Simulation summary

SrEuPd4Sn4 (P4mm)
functional: r²SCAN
magnetic moment: 0.70 μB per atom

ZrCuAl (Imma)
functional: HSE06
magnetic moment: 0.39 μB per atom

NiCo6Ge (P-6m2), biaxially strained by +0.75% in the (0001) plane
functional: r²SCAN
magnetic moment: 1.37 μB per atom

Rh2CoAl3 (P4/mmm)
functional: HSE06
magnetic moment: 0.12 μB per atom

CrAu2 (Pnma), under 3 GPa pressure
functional: PBEsol
magnetic moment: 0.00 μB per atom

Ce2GeCl2 (P-3m1), under 8 GPa pressure
functional: MS1
magnetic moment: 0.39 μB per atom

ZrNb2VN4 (P2/m), ↑↓↑↓ spin stacking of (010) planes
functional: r²SCAN
magnetic moment: 0.00 μB per atom

Pt3Ni4Cu (I4/mmm), under 5 GPa pressure
functional: AM05+SOC
magnetic moment: 0.28 μB per atom

Ti6MoCo5 (Immm)
functional: r²SCAN
magnetic moment: 0.26 μB per atom

Fe8Pd3Pt2Ni3 (Amm2)
functional: PBEsol
magnetic moment: 1.61 μB per atom

CaFe2BiO6 (R3), spins ferromagnetic
functional: PBEsol
magnetic moment: 0.63 μB per atom

BaFe2As4O14 (C2/c), on the lattice of BaFe2P4O14
functional: HSE06
magnetic moment: 0.48 μB per atom